First-principles data

At the r2SCAN+rVV10 level, monoclinic C14H11KO4 (space group C2/c, no. 15) shows a d_NN(H–C) of 1.08 Å, a d_NN(H–O) of 1.21 Å, a d_NN(C–O) of 1.24 Å, a NN C–C separation of 1.39 Å and a d_NN(K–O) of 2.66 Å.

At the r²SCAN level, monoclinic Cu4AuAl (space group C2/m, no. 12) shows a plasma energy ħω_p of 7.95 eV, a root mean square (RMS) electron velocity on the Fermi surface of 10.3 ×10⁵ m/s, a figure of merit ρ_0λ of 8.33 ×10⁻¹⁶ Ω m², a minimum plasma energy ħω_p of 7.81 eV, a ħω_p (max) of 8.18 eV and a ρλ along the most favorable axis of 7.98 ×10⁻¹⁶ Ω m².

According to r²SCAN, tetragonal Ta3Mo2 (space group I4/mmm, no. 139) has a G of 62.9 GPa, a Young modulus of 173 GPa, a lateral contraction ratio ν of 0.37, a density of 14.4 g/cm³, a bulk modulus of 230 GPa and a universal anisotropy index A^U of 0.67.

At the r2SCAN+rVV10 level, rhombohedral Tl2PbTe2 (space group R-3m, no. 166) shows a computed smallest direct band-gap energy E_g,dir of 0.90 eV and a computed electronic band gap E_g with SOC included of 0.16 eV.

At the r²SCAN level, rhombohedral Zr3TiFe8 (space group R3m, no. 160) (remark: metallic, and in good metals electrons carry most of the heat) shows a Pugh ratio (K/G) of 1.62, a speed of sound (longitudinal) of 5.86 km s⁻¹, a transverse acoustic velocity of 3.41 km s⁻¹, a Debye-averaged speed of sound of 3.79 km s⁻¹, a Debye temperature of 462 K and a glass limit of κ_lat of 1.2 W m-1 K-1.

At the r²SCAN level, tetragonal CaNiPdSi2 (space group I-4m2, no. 119) shows an ε_2^inter(3 eV) of 10 and an ε_2^inter(5 eV) of 6.3.

At the r²SCAN level, monoclinic La3YNi2 (space group C2/m, no. 12) shows a second-order elastic constant C44 of 15.5 GPa, a second-order elastic constant C55 of 17.7 GPa, a second-order elastic constant C66 of 18.2 GPa, a second-order elastic constant C15 of -2.2 GPa, a second-order elastic constant C25 of -0.5 GPa and a second-order elastic constant C35 of -0.7 GPa.

According to r²SCAN, hexagonal NbVP (space group P-62m, no. 189) has an ε_2^inter(3 eV) of 20 and an ε_2^inter(5 eV) of 10.

According to r²SCAN, orthorhombic SrZrO3 (strontium zirconate) (space group Imma, no. 74) has an absolute value of eQV_zz/h at the zirconium nucleus of 8.04 MHz and a highest NQR transition frequency for Zr of 2.29 MHz.

According to r²SCAN, tetragonal Sc3AgN (space group P4/mbm, no. 127) has a magnetic moment at the Ag site of 0.06 μ_B.

At the r²SCAN level, Ir3Zn7 (space group C2/m) (remark: metallic, and in good metals electrons carry most of the heat) shows a Pugh ratio (K/G) of 2.68, a speed of sound (longitudinal) of 4.56 km s⁻¹, a transverse acoustic velocity of 2.27 km s⁻¹, a Debye-averaged speed of sound of 2.55 km s⁻¹, a Debye temperature of 318 K and a glass limit of κ_lat of 0.89 W m-1 K-1.

According to r2SCAN+rVV10, rhombohedral HgCdTe2 (space group R3m, no. 160) has an average Bader charge of Hg of 0.18 e, an average Bader charge of Cd of 0.60 e and an average Bader charge of Te of -0.39 e.